Calculated properties

crystal	case	method	remark	log10 θ_mol,eq (fractional, non-reactive) at 250 °C
SiO2(101) (α-cristobalite, 4.9 single SiOH/nm²)	aniline adsorbed, 1.63 nm² slab cell, gas phase at 10 Pa	transition-state theory on ωB97M-V//r²SCAN+rVV10	not checked against measurements	-5.8
a-Si3N4 slab terminated by NH2 (4.3 nm⁻²) and NH (4.3 nm⁻²)	SiH4 adsorbed, 1.16 nm² slab cell, gas phase at 10 Pa	transition-state theory on HSE06-D3(BJ)//r²SCAN+rVV10	not checked against measurements; one patch of a glass that a learned potential made; the slab has a lower form	-6.5
clean tungsten (110) surface	(cyclopentadienyl)tris(dimethylamido)zirconium adsorbed, 1.13 nm² slab cell, gas phase at 10 Pa	transition-state theory on rev-vdW-DF2//r²SCAN+rVV10	this method missed its lab check on desorption; crowded by its periodic images; the adsorbed molecule has a nearly broken bond	0.0
clean ruthenium (0001) surface	(1-ethyl-1,4-cyclohexadiene)(ethylbenzene)ruthenium adsorbed on a full inhibitor layer of 3-hexyne (bound by hexyne → C6H9* + ½ H2; 3.2 per nm²), 1.57 nm² slab cell, gas phase at 10 Pa	transition-state theory on r²SCAN+rVV10	not checked against measurements; with estimated vibrations	-8.4
OH-terminated amorphous HfO2 (6.7 OH nm⁻²)	H2O adsorbed on a full inhibitor layer of trimethoxy(propyl)silane (bound by Si(nPr)(OMe)3 + H* → SiC5H13O2* + CH4O; 2.5 per nm²), 1.19 nm² slab cell, gas phase at 10 Pa	transition-state theory on rev-vdW-DF2//r²SCAN+rVV10	r2SCAN+rVV10 missed its lab check on layers' densities and losses; one patch of a glass that a learned potential made	-7.0
clean copper (111) surface	methoxo(methyl)bis(methylcyclopentadienyl)hafnium adsorbed on a full inhibitor layer of 3-hexyne (bound by hexyne → C6H9* + ½ H2; 2.7 per nm²), 1.48 nm² slab cell, gas phase at 10 Pa	transition-state theory on r²SCAN+rVV10	not checked against measurements; with estimated vibrations	-8.8
TiN(100) (clean surface)	tricarbonyl(trimethylenemethane)ruthenium adsorbed on a full inhibitor layer of butanal (bound by butanal → C4H7O* + ½ H2; 5.6 per nm²), 1.78 nm² slab cell, gas phase at 10 Pa	transition-state theory on r²SCAN+rVV10	not checked against measurements; its electronic state is in doubt; with estimated vibrations	-9.6
OH-terminated amorphous Al2O3 (7.2 OH nm⁻²)	C6H6 adsorbed, 1.11 nm² slab cell, gas phase at 10 Pa	transition-state theory on optB88-vdW//r²SCAN+rVV10	not checked against measurements; includes a surface proton's move; one patch of a glass that a learned potential made; the slab has a lower form	-4.6